Computed values

La3Pt2P4 (C2/m) by r2SCAN => Fermi-level density of states 0.41 per eV per atom
V2CoS6 (C2/m) by r2SCAN+rVV10 => Fermi-level density of states 0.15 per eV per atom
CaSc2Pd4Ge4 (Immm) by r2SCAN => Fermi-level density of states 0.30 per eV per atom
AuCaGe (Imm2) by r2SCAN => Fermi-level density of states 0.27 per eV per atom
Al6Ni6Ti (Immm) by r2SCAN => Fermi-level density of states 0.51 per eV per atom
Ga2ZnRh4Co (P4/mmm) by r2SCAN => Fermi-level density of states 0.32 per eV per atom
CoMn3Sc2 (Cmcm) by r2SCAN => Fermi-level density of states 0.65 per eV per atom
Ag4MgLa (F-43m) by r2SCAN => Fermi-level density of states 0.49 per eV per atom
Sn2CuTi6 (P-62m) by r2SCAN => Fermi-level density of states 0.61 per eV per atom
CdHgTi4N2 (P-6m2) by r2SCAN => Fermi-level density of states 0.47 per eV per atom
PdNi3TiZr2As4 (Pm) by r2SCAN => Fermi-level density of states 0.21 per eV per atom
FeTiGe (I4/mmm) by r2SCAN => Fermi-level density of states 0.55 per eV per atom